{"formula": "HgZnSn2Sb4", "sg": "I-4", "case": "Fe substituting for Sn (site 2 of 2), 1 in 8", "xc": "PET-OMat-S (machine-learned potential)", "energy of substitution [eV]": 1.59}